Simulation summary

Cr$_{5}$Co (space group Cmmm) by WC (remark: doubtful) -> calculated electronic band gap 0.00 eV